PBE run on Na12O4BrClI2 [I4/mmm] finished: mean electron mass = 0.30 electron masses
PBE run on manganese iron selenide MnFeSe2 [P-4m2, #115], two-dimensional (2D) nanosheet, 4 layers finished: net moment = 0.8 μB per atom
optB86b-vdW run on molybdenum iron boride MoFe2B4 [Immm, #71] (remark: doubtful: it includes the strain energy of another functional's geometry) finished: energy of formation = -0.4 eV per atom
PBEsol run on NaPt3B [P6/mmm], Ga substituting for Pt, 1 in 18 finished: density of states within about 0.4 eV of the Fermi level = 0.260 states/eV per atom
PBEsol run on Fe2Co3Ni3 intermetallic [P4mm, #99], neutral Ni_Fe defect (next to 4 Co and 8 Ni), 32-atom cell finished: density of states within about 0.4 eV of the Fermi level = 1.010 states/eV per atom, spin polarisation near the Fermi level = -48.26 %, net spin moment of the cell = 45.16 μB, largest spin moment on one atom = 2.657 μB
PBEsol run on TaWMo2 intermetallic [P2/m, #10] finished: density of states within about 0.4 eV of the Fermi level = 0.458 states/eV per atom, shear modulus (Hill average) = 123.1 GPa, Young's modulus (Hill average) = 321.4 GPa, Poisson's ratio (Hill average) = 0.305
GLLB-SC run on (1 0 0) BaCdPF surface [P4/nmm, #129], 8.6 Å film finished: theoretical band gap = 2.5 eV
LDA run on vanadium sulfide VS2 [P63/mmc, #194], two-dimensional (2D) nanosheet, 1 layer finished: net moment = 0.0 μB per atom